DFT results

amorphous SiO2 with 4.1 OH/nm², tris(dimethylamino)(methyl)silane adsorbed, 1.45 nm² surface unit cell by HSE06-D3(BJ)//r²SCAN+rVV10 (remark: not checked against measurements; one patch of a glass that a learned potential made; the slab has a lower form) => molecular adsorption energy (negative if bound) -1.28 eV
W(110), with half a layer of O in threefold hollows (2×1), aniline adsorbed, 1.13 nm² cell by RPBE//r²SCAN+rVV10 (remark: not checked against measurements) => molecular adsorption energy (negative if bound) 0.06 eV
bare Ru(0001), tetrakis(dimethylamido)hafnium adsorbed on a full inhibitor layer of HCOOH (bound by HCOOH → CHO2* + ½ H2; 7.6 per nm²), less one molecule per cell,, 1.57 nm² cell by r²SCAN+rVV10 (remark: not checked against measurements) => molecular adsorption energy (negative if bound) -0.95 eV
bare (110) face of molybdenum, dicarbonyl(methylcyclopentadienyl)(nitrosyl)molybdenum adsorbed on a full inhibitor layer of bis(dimethylamino)dimethylsilane (bound by SiMe2(NMe2)2 → SiC6H17N2* + ½ H2; 2.0 per nm²), less one molecule per cell,, 1.54 nm² surface unit cell by optB88-vdW//r²SCAN+rVV10 (remark: not checked against measurements; the adsorbed molecule has taken so much charge that it has all but reacted) => molecular adsorption energy (negative if bound) -5.92 eV
amorphous Si3N4 surface with 4.3 NH2 nm⁻² and 4.3 NH nm⁻², WCl5 adsorbed on a full inhibitor layer of acetylacetone (enol) (bound by Hacac + NH2* → C5H7O2* + NH3; 3.4 per nm²), less one molecule per cell,, 1.16 nm² surface unit cell by HSE06-D3(BJ)//r²SCAN+rVV10 (remark: not checked against measurements; one patch of a glass that a learned potential made; the slab has a lower form) => molecular adsorption energy (negative if bound) -1.65 eV
amorphous Al2O3 with 7.2 OH/nm², MoO2Cl2 adsorbed on a full inhibitor layer of isopropanol (bound by iPrOH + OH* → C3H7O* + H2O; 3.6 per nm²), 1.11 nm² surface unit cell by HSE06-D3(BJ)//r²SCAN+rVV10 (remark: not checked against measurements; one patch of a glass that a learned potential made; the slab has a lower form) => molecular adsorption energy (negative if bound) -0.57 eV
bare (001) face of TiSi2 in the C54 structure (Strukturbericht notation), HfCl4 adsorbed on a full inhibitor layer of acetylacetone (enol) (bound by Hacac → C5H7O2* + H*; 2.6 per nm²), 1.57 nm² surface unit cell by rev-vdW-DF2//r²SCAN+rVV10 (remark: not checked against measurements; the slab has a lower form) => molecular adsorption energy (negative if bound) -0.36 eV
buckled-dimer p(2×2) phase of the clean Si0.5Ge0.5 (100) face, GeCl4 adsorbed, 1.22 nm² surface unit cell by HSE06-D3(BJ)//r²SCAN+rVV10 (remark: not checked against measurements; one random arrangement of the alloy) => molecular adsorption energy (negative if bound) -0.68 eV
TiN(111):F (one F in each N site of the next layer to grow), MoF6 adsorbed, 0.93 nm² surface unit cell by RPBE//r²SCAN+rVV10 (remark: not checked against measurements; includes a rearrangement of the surface) => molecular adsorption energy (negative if bound) -1.25 eV
amorphous WO3 with an OH density of 4.1 nm⁻², as a model of native W oxide, tris(acetylacetonato)ruthenium adsorbed, 1.46 nm² surface unit cell by HSE06-D3(BJ)//r²SCAN+rVV10 (remark: not checked against measurements; one patch of a glass that a learned potential made) => molecular adsorption energy (negative if bound) -1.46 eV
bare (111) face of copper, RuO4 adsorbed on a full inhibitor layer of methanethiol (bound by MeSH → CH3S* + ½ H2; 6.1 per nm²), less one molecule per cell,, 1.48 nm² surface unit cell by rev-vdW-DF2//r²SCAN+rVV10 (remark: not checked against measurements; the inhibitors move aside, over an unknown barrier) => molecular adsorption energy (negative if bound) -2.25 eV
amorphous HfO2 with 6.7 OH/nm², tetrakis(tert-butoxo)hafnium adsorbed on a full inhibitor layer of acetylacetone (enol) (bound by Hacac + OH* → C5H7O2* + H2O; 3.3 per nm²), 1.19 nm² surface unit cell by optB88-vdW//r²SCAN+rVV10 (remark: not checked against measurements; crowded by its periodic images; one patch of a glass that a learned potential made) => molecular adsorption energy (negative if bound) -1.46 eV
amorphous Ta2O5 with 4.7 OH/nm², bis(ethylcyclopentadienyl)ruthenium adsorbed on a full inhibitor layer of butanethiol (bound by BuSH + OH* → C4H9S* + H2O; 3.1 per nm²), 1.27 nm² surface unit cell by rev-vdW-DF2//r²SCAN+rVV10 (remark: not checked against measurements; one patch of a glass that a learned potential made; the slab has a lower form) => molecular adsorption energy (negative if bound) -0.71 eV
Cu2O(100) with 5.6 bridging OH per nm² (a model of copper's native oxide), H2O adsorbed on a full inhibitor layer of acetylacetone (enol) (bound by Hacac + OH* → C5H7O2* + H2O; 2.8 per nm²), 1.43 nm² cell by optB88-vdW//r²SCAN+rVV10 (remark: r2SCAN+rVV10 missed its lab check on layers' densities and losses) => molecular adsorption energy (negative if bound) -0.49 eV
amorphous MoO3, OH coverage 4.1 nm⁻² (native MoOx model), Mo(CO)6 adsorbed, 1.46 nm² surface unit cell by r²SCAN+rVV10 (remark: not checked against measurements; one patch of a glass that a learned potential made) => molecular adsorption energy (negative if bound) -0.72 eV